Calculated properties

Boron incorporated on the carbon sublattice (BC) (next to 2 Ge and 2 Si) in monoclinic ordered Ge1.5Si3.5C in #8 (1-in-6 replacement) was studied in PBEsol, where its substitution energy E_sub equals -0.63 eV.
Tin incorporated on the bismuth sublattice (SnBi) in orthorhombic Sc4ZrNi2Bi in #69 (1-in-4 replacement) was studied in PBEsol, where its substitution energy E_sub equals -0.08 eV.
Within r²SCAN+rVV10, scandium incorporated on the niobium sublattice (ScNb) in hexagonal NbAu2 in #191 (1-in-9 replacement) (remark: doubtful) is found to have a substitution energy E_sub of -1.77 eV.
Within rVV10, gallium incorporated on the ruthenium sublattice (GaRu) in cubic NbRu2Al in #225 (1-in-16 replacement) (remark: doubtful: it includes the strain energy of another functional's geometry) is found to have a substitution energy E_sub of 1.94 eV.
Within GAM, tellurium incorporated on the boron sublattice (TeB) in tetragonal In2Ga2BAs5 in #119 (1-in-5 replacement) (remark: doubtful: it includes the strain energy of another functional's geometry) is found to have a substitution energy E_sub of -2.45 eV.
Niobium incorporated on the tantalum sublattice (NbTa) (next to 2 Ir and 6 W) in orthorhombic Ta4W3Ir in #47 (1-in-16 replacement) was studied in HSE06, where its substitution energy E_sub equals 0.19 eV.
Within PET-OMat-S (machine-learned potential), Mn substituting for V in Ta2NbVN4 in P-6m2 (1 in 4) is found to have a substitution energy E_sub of 2.07 eV.
Within SOGGA, gallium incorporated on the indium sublattice (GaIn) (site 5 of 6) in triclinic In6PAs2Sb3 in #1 (1-in-12 replacement) is found to have a substitution energy E_sub of -0.22 eV.
Selenium incorporated on the sulfur sublattice (SeS) (site 2 of 6) in monoclinic KP2BiS6 in #4 (1-in-24 replacement) was studied in r2SCAN, where its substitution energy E_sub equals 0.34 eV.
Within HSE06, scandium incorporated on the indium sublattice (ScIn) (4-fold site) in tetragonal indium(II) telluride in #140 (1-in-16 replacement) (remark: doubtful: it includes the strain energy of another functional's geometry) is found to have a substitution energy E_sub of -1.98 eV.
Mercury incorporated on the cadmium sublattice (HgCd) in orthorhombic Sr2CdO3 in #44 (1-in-5 replacement) was studied in AM05 (remark: doubtful: it includes the strain energy of another functional's geometry), where its substitution energy E_sub equals 1.03 eV.
Within PET-OMAD-S (machine-learned potential), molybdenum incorporated on the niobium sublattice (MoNb) in tetragonal NbPd3Zn2 in #123 (1-in-4 replacement) is found to have a substitution energy E_sub of 0.63 eV.
Within PET-MAD-S 1.6 (machine-learned potential), zinc incorporated on the aluminum sublattice (ZnAl) in orthorhombic ordered Ga0.5Al0.5P0.5As0.5 in #25 (1-in-8 replacement) is found to have a substitution energy E_sub of 0.92 eV.
Within BLYP, ruthenium incorporated on the copper sublattice (RuCu) (site 2 of 2) in famatinite-type Cu3AsSe4 (1-in-12 replacement) (remark: doubtful: it includes the strain energy of another functional's geometry) is found to have a substitution energy E_sub of 0.21 eV.
As substituting for S in Hf2SSe3 in P2/m (1 in 4) was studied in rVV10, where its substitution energy E_sub equals 2.59 eV.
Within r²SCAN+rVV10, Bi substituting for Se in CdHg3Se4 in I-42m (1 in 16) (remark: doubtful: it includes the strain energy of another functional's geometry) is found to have a substitution energy E_sub of 1.72 eV.
In substituting for Te in SnTeS4 in Pmn21 (1 in 4) was studied in SevenNet-0+D3(BJ) (machine-learned potential), where its substitution energy E_sub equals -1.62 eV.
Within PET-OMat-S (machine-learned potential), antimony incorporated on the arsenic sublattice (SbAs) (site 3 of 4) in monoclinic In2Ga2Al3As7 in #8 (1-in-14 replacement) is found to have a substitution energy E_sub of 0.70 eV.
Within r2SCAN, cadmium incorporated on the zinc sublattice (CdZn) in monoclinic Zn2Ti3O8 in #12 (1-in-4 replacement) is found to have a substitution energy E_sub of 0.72 eV.
Within HSE06, lanthanum incorporated on the yttrium sublattice (LaY) in hexagonal Mg7Y3Ru in #194 (1-in-12 replacement) is found to have a substitution energy E_sub of 0.06 eV.
Within SevenNet-l3i5 (machine-learned potential), platinum incorporated on the silver sublattice (PtAg) (next to 8 Ca) in monoclinic Ca6IrAg5 in #12 (1-in-15 replacement) is found to have a substitution energy E_sub of -1.13 eV.
Ni substituting for Zn (site 1 of 3) in Sr2Pt3Zn4In in C222 (1 in 12) was studied in r2SCAN, where its substitution energy E_sub equals 1.15 eV.
P substituting for As in Pd4Cu3As in I4/mmm (1 in 4) was studied in HSE06, where its substitution energy E_sub equals 0.07 eV.
Arsenic incorporated on the tellurium sublattice (AsTe) (site 2 of 3) in monoclinic ordered Hf0.5Zr0.5Se0.5Te1.5 in #8 (1-in-18 replacement) was studied in HSE06+D3(BJ) (remark: doubtful: it includes the strain energy of another functional's geometry), where its substitution energy E_sub equals 0.94 eV.
Molybdenum incorporated on the tungsten sublattice (MoW) (site 1 of 2) in monoclinic W3O8 in #13 (1-in-12 replacement) was studied in PBEsol (remark: doubtful), where its substitution energy E_sub equals 0.02 eV.
O substituting for N (site 5 of 8) in YSc4In3N8 in Pm (1 in 16) was studied in MACE-MPA-0+D3(BJ) (machine-learned potential), where its substitution energy E_sub equals -3.01 eV.
Sodium incorporated on the cadmium sublattice (NaCd) (site 3 of 3) in tetragonal CuCd6InO8 in #111 (1-in-12 replacement) was studied in HSE06, where its substitution energy E_sub equals -1.16 eV.
Palladium incorporated on the copper sublattice (PdCu) in β-CuCNS in #186 (1-in-8 replacement) was studied in PBEsol, where its substitution energy E_sub equals 0.95 eV.
Within HSE06, manganese incorporated on the bismuth sublattice (MnBi) (site 2 of 2) in rhombohedral barium bismuth oxide in #148 (1-in-6 replacement) (remark: doubtful: it includes the strain energy of another functional's geometry) is found to have a substitution energy E_sub of -1.33 eV.
Sb substituting for As in RuAsP in P2/m (1 in 8) was studied in HSE06 (remark: doubtful: it includes the strain energy of another functional's geometry), where its substitution energy E_sub equals 1.00 eV.
S substituting for P in CdSnPAs in P1 (1 in 10) was studied in PET-OMat-S+D3(BJ) (machine-learned potential), where its substitution energy E_sub equals -0.62 eV.
Gold incorporated on the palladium sublattice (AuPd) (next to 8 Pd and 4 Ta) in monoclinic TaPd7 in #12 (1-in-28 replacement) was studied in r2SCAN (remark: doubtful), where its substitution energy E_sub equals 0.64 eV.